Crystal  Space group  Functional  Bulk modulus [GPa]  experiment
hexagonal WO3  P6/mmm  DFT (PBEsol)  186  WO3 (P21/c): bulk modulus 27 GPa